Computed values

1. In4AuPt2 in R-3m, No. 166: r2SCAN states at Fermi level with spin-orbit coupling 0.38 per eV per atom
2. CrAlF5 in Immm, No. 71: r2SCAN+U electron density of states mass 1.4 m_e, effective density of conduction states at 300 K 4e+19 per cm³, distance to the next conduction band of its spin 3.43 eV, distance to the conduction bottom of the other spin 1.59 eV, hole mass 4.5 m_e, hole density of states mass 9.4 m_e